Computed values

crystal & symmetry & system & functional & result \\
\hline
Sn3Se4Te2 & P-3m1 & -0.8% uniaxial strain along [11-20] & HSE06+D3(BJ) & density of states within about 0.2 eV of the Fermi level 0.075 states/eV per atom; energy relative to the unstrained cell 0.418 meV/atom; uniaxial stress, positive in tension -0.589 GPa \\
ordered CrTe₀.₇₅Se₁.₂₅ & R3 & - & GGA-PBEsol & density of states within about 0.4 eV of the Fermi level 0.528 states/eV per atom; spin polarisation near the Fermi level -10.19 %; shear modulus (Hill average) 51.53 GPa; Young's modulus (Hill average) 128.1 GPa; highest zone-centre vibration of the computed cell 263.3 cm⁻¹; largest spin moment on one atom 2.520 μB \\